DFT results

formula & space group & system & theory & work function Φ [eV] \\
\hline
U-Pt-Al compound UPtAl & P$\bar{6}$2m & (10$\bar{1}$0) facet, slab thickness = 17.8 Å & DFT (r2SCAN) & 3.09 \\